SiO2(101) surface in the α-cristobalite phase with a silanol number of 4.9 OH/nm² (single silanols), etch step (*O)2SiF2 + HCl(g) + NH3(g) → (*O)SiClF2 + *OH + NH3(g) (HCl breaking the Si-O back bond, with NH3 as the proton's relay; once the site has reacted with 1 HF), 1.63 nm² cell by HSE06-D3(BJ)//r²SCAN+rVV10 with a CCSD(T) cluster correction (remark: r2SCAN+rVV10 missed its lab check on barriers; a higher saddle may lie on the way; a proton is already shared or passed in the adsorbed state; the saddle covers only a later part of the step) → activation energy Ea with respect to the adsorbed reactant state 1.51 eV
interstitial N atom just below the stepped (211) surface of rhodium, 1.4 N atoms/nm², most stable site 2.15 to 4.3 Å deep by rev-vdW-DF2 (remark: this method missed its lab check on pure metals) → E_abs(N) vs. NH3(g) − 3/2 H2(g) (exothermic if < 0) 2.43 eV, relative energy (on-surface nitrogen taken as zero) 2.36 eV
wurtzite Al0.67Sc0.33N with Ca on 4.17% of the cation sites and Ti on 4.17% of the cation sites, stress-free, one quasi-random Al28Sc16Ti2Ca2N48 cell, uniform polarization reversal through the layered hexagonal structure by HSE06 on r²SCAN+rVV10 geometries (remark: not checked against measurements; probably an upper bound) → polarisation switching barrier 67.3 meV per formula unit
a (001) superlattice of perovskite SrTiO3 and SrHfO3, 3 and 1 cation planes in turn, stress-free, space group Pc, pseudocubic axes a ≤ b, single domain at 0 K and fixed strain by LDA (remark: the same calculation in r2SCAN+rVV10 missed its lab check; functionals disagree on how polar it is; the cell is polar, so this may be a frozen ferroelectric's response; omits the quantum motion that keeps real SrTiO3 non-polar) → lowest principal value of the static dielectric constant κ 86.1, intermediate principal static dielectric constant 214, static relative permittivity εr (maximum principal value) 234